Computed values

unpassivated MgO(100) surface, ligand transfer O* + SF4 → O-SF3* + F*, which hands F to a top Mg atom (originally bonded to 5 O), 1.41 nm² cell by r2SCAN+rVV10 => atomic charge of the reacting Mg atom at the transition state from Bader analysis 1.75 e, atomic charge of the reacting O atom at the transition state from Bader analysis -1.44 e, atomic charge of the reacting S atom at the transition state from Bader analysis 2.42 e, atomic charge of the reacting F atom at the transition state from Bader analysis -0.86 e